Computed values

Q: What does r2SCAN give for substitutional Si on the C site (Si<sub>C</sub>) in TiC (titanium carbide) (space group Fm-3m, #225) (rich conditions defined by equilibrium with the elemental solids or by vacancy formation energies falling to zero, other intermetallic or compound phases disregarded) (remark: not checked against measurements)?
A: The solution energy (Ti-rich, Si from bulk Si) is 2.79 eV and the solution energy (C-rich, Si from bulk Si) is 3.59 eV.

Task: estimate the r²SCAN+rVV10 result for one N2 molecule in Si<sub>2</sub>N<sub>2</sub>O (amorphous) (at the minimum-energy site of one simulation cell, centre 2.48 Å from the closest atom of the guest-free glass, closest contact N···O = 2.48 Å) (remark: not checked against measurements; a learned potential made the glass; for the intact gas, which may also react with the glass).
Answer: solution energy (from the free gas, negative if bound) 0.58 eV and zero-point correction to the solution energy 0.06 eV

Task: estimate the optB86b-vdW on r²SCAN geometries result for substitutional Ru on the N site (Ru<sub>N</sub>) in Nb<sub>2</sub>N (diniobium nitride) (space group P-31m, #162) (lowest-energy inequivalent site, rich limits bounded by the elemental phases or spontaneous vacancy formation, competing compounds not considered) (remark: not checked against measurements).
Answer: solution energy (Nb-rich, Ru from bulk Ru) 3.92 eV and solution energy (N-rich, Ru from bulk Ru) 7.07 eV

Q: What does RPBE on rescaled r²SCAN geometries give for Cl trapped at a vacancy of Ta in TaC (space group Fm-3m) (Cl next to 5 Ta and 9 C, host C displaced off the lattice sites, including the vacancy's formation, Cl taken from Cl2 gas, removed Ta referred to the pure element) (remark: not checked against measurements)?
A: The solution energy (without zero-point energy) is 7.25 eV and the solution energy (with zero-point energy from r2SCAN) is 7.29 eV.

Task: estimate the r2SCAN result for substitutional Zn on the N site (Zn<sub>N</sub>) in TiN (titanium nitride) (space group Fm-3m, #225) (remark: not checked against measurements).
Answer: solution energy (against bulk Zn and N2) 7.42 eV

Task: estimate the optB86b-vdW on r²SCAN geometries result for substitutional Ti on the W site (Ti<sub>W</sub>) in WN (tungsten mononitride) (space group Pm-3m, #221) (rich conditions defined by equilibrium with the elemental solids or by vacancy formation energies falling to zero, other intermetallic or compound phases disregarded) (remark: not checked against measurements).
Answer: solution energy (W-rich, Ti from bulk Ti) -1.40 eV and solution energy (N-rich, Ti from bulk Ti) -2.49 eV

Q: What does RPBE on r²SCAN geometries give for interstitial Mn in ZrN (space group Fm-3m) (remark: not checked against measurements)?
A: The solution energy (against bulk Mn) is 6.54 eV.

Task: estimate the PBEsol on rescaled r²SCAN geometries result for the V_Ti–F complex in TiAlN<sub>2</sub> (space group I4<sub>1</sub>/amd, #141) (F next to 2 Ti and 5 N and 1 Al, one Al atom moved from its own site to a site of Ti, including the vacancy's formation, F taken from HF with release of H2, removed Ti referred to the pure element) (remark: not checked against measurements).
Answer: solution energy (without zero-point energy) 6.35 eV and solution energy (with zero-point energy from r2SCAN) 6.31 eV

Q: What does RPBE on r²SCAN geometries give for Si on Cu's site in Cu (space group Fm-3m) (remark: not checked against measurements)?
A: The solution energy (against bulk Si) is -0.12 eV.

Q: What does r2SCAN give for an interstitial Cu atom in fluorinated silicate glass (SiOF) containing 7% F (q = +2, midgap Fermi level, mean over the most stable site in each supercell) (remark: not checked against measurements; the glass is a bond-switching model)?
A: The solution energy (against bulk Cu) is 5.25 eV and the solution energy (against a free Cu atom) is 1.35 eV.

Q: What does r²SCAN+rVV10 on r²SCAN geometries give for an extra Co atom in amorphous Si3N4 (charge -1, Fermi level at mid-gap, mean over cells' lowest sites) (remark: not checked against measurements; a learned potential made the glass; the guest binds to a flaw of the glass in some cells)?
A: The solution energy (against bulk Co) is 1.57 eV and the solution energy (against a free Co atom) is -3.33 eV.

Task: estimate the PBEsol on r²SCAN geometries result for one additional In atom in an H-free amorphous SiOC network with 9% C (q = 0, ensemble mean over amorphous models, lowest-energy site in each) (remark: not checked against measurements; the glass is a bond-switching model; charge or spin leaves the guest in some cells).
Answer: solution energy (against bulk In) 1.85 eV and solution energy (against a free In atom) -0.88 eV

Task: estimate the r2SCAN result for an interstitial Cu atom in hydrogenated amorphous silicon containing 10 at.% hydrogen (q = -1, midgap Fermi level, mean over the most stable site in each supercell) (remark: not checked against measurements; a learned potential made the glass; the glass settled further in some cells).
Answer: solution energy (against bulk Cu) 0.30 eV and solution energy (against a free Cu atom) -3.60 eV

Q: What does rev-vdW-DF2 on r²SCAN+rVV10 geometries give for one Ne atom in Si<sub>44</sub>N<sub>62</sub>H<sub>26</sub> model of a-SiN:H with 20% hydrogen content (at the minimum-energy site of one simulation cell, centre 2.65 Å from the closest atom of the guest-free glass, closest contact Ne···H = 2.65 Å) (remark: not checked against measurements; the glass is a bond-switching model)?
A: The solution energy (from the free gas, negative if bound) is -0.12 eV.

Q: What does optB86b-vdW on r²SCAN geometries give for substitutional Cu on the Mo site (Cu<sub>Mo</sub>) in MoSi<sub>2</sub> (molybdenum disilicide) (space group I4/mmm, #139) (rich conditions defined by equilibrium with the elemental solids or by vacancy formation energies falling to zero, other intermetallic or compound phases disregarded) (remark: not checked against measurements; may not be converged with the cell's size)?
A: The solution energy (Mo-rich, Cu from bulk Cu) is 3.13 eV and the solution energy (Si-rich, Cu from bulk Cu) is 1.75 eV.

Q: What does PBEsol on r²SCAN geometries give for Pt_i in amorphous Ti<sub>37</sub>Al<sub>27</sub>C<sub>36</sub> (starting positions at the largest voids, after relaxation, mean over sites) (remark: not checked against measurements; a learned potential made the glass)?
A: The solution energy (against bulk Pt) is -1.56 eV.

Q: What does PBE0-D3(BJ) on r²SCAN+rVV10 geometries give for one N2 molecule in amorphous Al2O3 (at one cell's lowest site, centred 2.32 Å from the nearest atom of the undisturbed glass, closest contact N to Al 2.14 Å) (remark: not checked against measurements; a learned potential made the glass; for the intact gas, which may also react with the glass)?
A: The solution energy (from the free gas, negative if bound) is 0.81 eV.

Q: What does RPBE on rescaled r²SCAN geometries give for C trapped at a vacancy in Pt (space group Fm-3m) (C next to 5 Pt, including the vacancy's formation, C taken from CH4 with release of H2) (remark: not checked against measurements; run without spin, though r2SCAN would give the crystal moments)?
A: The solution energy (without zero-point energy) is 3.27 eV and the solution energy (with zero-point energy from r2SCAN) is 2.73 eV.

Task: estimate the r2SCAN result for a Ru interstitial (Ru<sub>i</sub>) in TiB<sub>2</sub> (titanium diboride) (space group P6/mmm, #191) (remark: not checked against measurements; may not be converged with the cell's size).
Answer: solution energy (against bulk Ru) 10.84 eV

Q: What does r2SCAN give for the V_Al–N complex in RuAl (ruthenium aluminide) (space group Pm-3m, #221) (N with 1 Al and 4 Ru neighbors, one Ru leaving its site to form the antisite Ru_Al, incl. vacancy formation, μ_N from NH<sub>3</sub> consumed and H<sub>2</sub> released, μ_Al from pure Al) (remark: not checked against measurements)?
A: The solution energy (without zero-point energy) is 4.78 eV and the solution energy (with zero-point energy) is 4.38 eV.

Task: estimate the r2SCAN result for an interstitial Al atom in amorphous hydrogenated silicon carbonitride, a-SiCN:H, containing 39 at.% H (q = +3, midgap Fermi level, mean over the most stable site in each supercell) (remark: not checked against measurements; the glass is a bond-switching model; the glass settled further in some cells).
Answer: solution energy (against bulk Al) 4.95 eV and solution energy (against a free Al atom) 1.36 eV

Q: What does PBEsol on rescaled r²SCAN geometries give for the V_Si–B complex in TiSi (titanium monosilicide) (space group Pnma, #62) (B coordination: 2 Si + 7 Ti, vacancy E<sub>f</sub> included, reference states: α-B (rhombohedral) and pure Si) (remark: not checked against measurements)?
A: The solution energy (without zero-point energy) is 0.65 eV.

Q: What does PBE0-D3(BJ) on r²SCAN+rVV10 geometries give for one N2 molecule in trigonally bonded (sp²) a-BN (at the minimum-energy site of one simulation cell, centre 2.8 Å from the closest atom of the guest-free glass, closest contact N···B = 2.72 Å) (remark: not checked against measurements; the glass is a bond-switching model; for the intact gas, which may also react with the glass)?
A: The solution energy (from the free gas, negative if bound) is -0.07 eV.

Q: What does PBEsol on rescaled r²SCAN geometries give for the V_Si–Cl complex in TiSi<sub>2</sub> (titanium disilicide) (space group Fddd, #70) (Cl coordination: 5 Ti + 9 Si, incl. E<sub>f</sub> of the Si vacancy, μ_Cl from Cl<sub>2</sub>(g), μ_Si from elemental Si) (remark: not checked against measurements)?
A: The solution energy (without zero-point energy) is 1.08 eV and the solution energy (with zero-point energy from r2SCAN) is 1.11 eV.

Task: estimate the r2SCAN result for an interstitial La atom in amorphous hydrogenated silicon carbonitride, a-SiCN:H, containing 39 at.% H (q = +3, midgap Fermi level, mean over the most stable site in each supercell) (remark: not checked against measurements; the glass is a bond-switching model; the glass settled further in some cells).
Answer: solution energy (against bulk La) 2.21 eV and solution energy (against a free La atom) -1.72 eV

Task: estimate the r²SCAN+rVV10 result for one H2 molecule in borosilicate glass with an atomic ratio B:Si = 4:15 (modeled as Si<sub>30</sub>B<sub>8</sub>O<sub>72</sub>) (at the minimum-energy site of one simulation cell, centre 3.18 Å from the closest atom of the guest-free glass, closest contact H···O = 2.86 Å) (remark: not checked against measurements; the glass is a bond-switching model).
Answer: solution energy (from the free gas, negative if bound) -0.14 eV and zero-point correction to the solution energy 0.04 eV

Q: What does r²SCAN+rVV10 on r²SCAN geometries give for Ge_i in amorphous Si<sub>3</sub>N<sub>4</sub> (q = +2, midgap Fermi level, mean over the most stable site in each supercell) (remark: not checked against measurements; a learned potential made the glass; the guest binds to a flaw of the glass in some cells)?
A: The solution energy (against bulk Ge) is 2.78 eV and the solution energy (against a free Ge atom) is -1.28 eV.

Q: What does r²SCAN on r²SCAN+rVV10 geometries give for one Ar atom in Nb<sub>2</sub>O<sub>5</sub> (amorphous) (at the minimum-energy site of one simulation cell, centre 2.61 Å from the closest atom of the guest-free glass, closest contact Ar···O = 2.77 Å) (remark: not checked against measurements; a learned potential made the glass)?
A: The solution energy (from the free gas, negative if bound) is 0.52 eV.

Q: What does RPBE on r²SCAN geometries give for a Co interstitial (Co<sub>i</sub>) in NbC (niobium carbide) (space group Fm-3m, #225) (remark: not checked against measurements; the ideal crystal is unstable in this method)?
A: The solution energy (against bulk Co) is 3.72 eV.

Q: What does PBEsol on rescaled r²SCAN geometries give for the V_Al–O complex in ScAl (space group Pm-3m, #221) (O coordinated by 1 Al and 4 Sc, vacancy formation energy included, O from H<sub>2</sub>O releasing H<sub>2</sub>, removed Al referenced to elemental Al) (remark: not checked against measurements)?
A: The solution energy (without zero-point energy) is -1.16 eV and the solution energy (with zero-point energy from r2SCAN) is -1.38 eV.

Q: What does RPBE on rescaled r²SCAN geometries give for a C interstitial (C<sub>i</sub>) in Ti (titanium) (space group P6<sub>3</sub>/mmc, #194) (most favorable C site, 6-fold coordinated by Ti, μ_C = μ(diamond)) (remark: the same calculation in r2SCAN missed its lab check on heats of solution)?
A: The solution energy (without zero-point energy) is -1.69 eV.

Q: What does PBEsol on r²SCAN geometries give for a Cu interstitial (Cu<sub>i</sub>) in Ti<sub>3</sub>SiC<sub>2</sub> (titanium silicon carbide) (space group P6<sub>3</sub>/mmc, #194) (remark: not checked against measurements)?
A: The solution energy (against bulk Cu) is 0.73 eV.